DFT results

| formula | symmetry | system | functional | remark | result |
|---|---|---|---|---|---|
| Zr6NiTe2 | P-62m | +1.2% biaxial strain in the (0001) plane | LDA | - | electronic density of states near the Fermi level (within about 0.2 eV) 0.634 states/eV per atom |
| orthorhombic intermetallic Mo2Ru5Co | Amm2 | - | PBEsol | - | electronic density of states near the Fermi level (within about 0.2 eV) 0.897 states/eV per atom |
| monoclinic strontium zirconium nickel phosphide SrZrNi4P4 | C2/m | ε_biax = -0.5% in the (100) plane | r²SCAN | - | electronic density of states near the Fermi level (within about 0.2 eV) 0.305 states/eV per atom |
| monoclinic palladium platinum nickel silicide PdPtNi2Si4 | Pm | +4.5% [010] uniaxial strain | r²SCAN | - | electronic density of states near the Fermi level (within about 0.2 eV) 0.234 states/eV per atom; E(ε) − E(0) 9.948 meV/atom; uniaxial tensile stress (negative in compression) 5.638 GPa |
| cubic intermetallic YPb3 | Pm-3m | - | r²SCAN | doubtful | electronic density of states near the Fermi level (within about 0.2 eV) 0.516 states/eV per atom |
| zirconium tin telluride ZrSnTe4 | - | 2D sheet, -2% equibiaxial in-plane strain | PBE | doubtful | electronic density of states near the Fermi level (within about 0.2 eV) 0.348 states/eV per atom |
| TiCuRu2 | R3m | - | PBEsol | - | electronic density of states near the Fermi level (within about 0.2 eV) 1.297 states/eV per atom; polarization-averaged intraband plasma energy 5.184 eV; in-plane Drude plasma frequency 5.808 eV; c-axis Drude plasma frequency 3.630 eV; orientationally averaged ρλ figure of merit 6.861 10⁻¹⁶ Ω m²; ab-plane ρ × λ 5.626 10⁻¹⁶ Ω m² |
| trigonal ordered W0.5Mo0.5N | P3m1 | ε_biax = +0.75% in the (11-20) plane | PBEsol | - | electronic density of states near the Fermi level (within about 0.2 eV) 0.685 states/eV per atom |